Calculated properties

monoclinic DySbTe3 (P2/m) was studied in rev-vdW-DF2 (remark: 4f moments left out), where its magnetic moment per atom equals 0.00 μB per atom. cubic NdTe (Fm-3m) was studied in r2SCAN+rVV10 (remark: 4f moments left out), where its magnetic moment per atom equals 0.00 μB per atom. Within r2SCANh, cubic TiS2 (Fd-3m) is found to have a magnetic moment per atom of 0.00 μB per atom. La3IrSn (Pnma) was studied in DFT (r2SCAN), where its magnetic moment per atom equals 0.00 μB per atom. orthorhombic AlLiS2 (Pna21) was studied in r2SCAN+rVV10, where its magnetic moment per atom equals 0.00 μB per atom. Within r2SCAN+rVV10, monoclinic PbBaSi2O6 (P21) is found to have a magnetic moment per atom of 0.00 μB per atom. Within DFT (r2SCAN), tetragonal AgLaOS (P4/nmm) is found to have a magnetic moment per atom of 0.00 μB per atom. orthorhombic MoScO4 (Pbcn) was studied in DFT (r2SCAN), where its magnetic moment per atom equals 0.00 μB per atom. Within DFT (r2SCAN), monoclinic Zr16BiLu15O56 (C2) is found to have a magnetic moment per atom of 0.00 μB per atom. Within DFT (r2SCAN), orthorhombic AlGa2InO6 (Pna21) is found to have a magnetic moment per atom of 0.00 μB per atom. Within DFT (r2SCAN), trigonal HgGd2O4 (P-3m1) is found to have a magnetic moment per atom of 0.00 μB per atom. Within DFT (r2SCAN), orthorhombic CdZr2N (Cmcm) is found to have a magnetic moment per atom of 0.00 μB per atom. tetragonal LaAsOS2 (P4/nmm) was studied in rev-vdW-DF2, where its magnetic moment per atom equals 0.00 μB per atom. monoclinic Zr32SiTe31 (Cm) was studied in DFT (r2SCAN), where its magnetic moment per atom equals 0.00 μB per atom. HfZr4N4 (C2/m) was studied in r2SCAN+rVV10, where its magnetic moment per atom equals 0.00 μB per atom. Within hybrid DFT (HSE06), monoclinic Zn2Ba3P4 (C2/m) is found to have a magnetic moment per atom of 0.00 μB per atom. monoclinic Cu3Ni4GeV16O48 (C2) was studied in DFT (r2SCAN) (remark: the magnetic order is undecided), where its magnetic moment per atom equals 0.10 μB per atom. tetragonal Ge2BSb (I-42d) was studied in DFT (r2SCAN), where its magnetic moment per atom equals 0.00 μB per atom. Within DFT (r2SCAN), CuInAl4S8 (F-43m) is found to have a magnetic moment per atom of 0.00 μB per atom. KBe4P3 (P4/mmm) was studied in DFT (r2SCAN), where its magnetic moment per atom equals 0.00 μB per atom. cubic Ga3Ba12O5 (Ia-3d) was studied in HSE06+D3, where its magnetic moment per atom equals 0.00 μB per atom. Within r2SCAN+U+rVV10, RbFeMo2O8 (P-3) is found to have a magnetic moment per atom of 0.00 μB per atom. Within optB86b-vdW, NaCl-type SnTe is found to have a magnetic moment per atom of 0.00 μB per atom. Within DFT (r2SCAN), Ba2Zr3Nb4O18 (P21/c) is found to have a magnetic moment per atom of 0.00 μB per atom.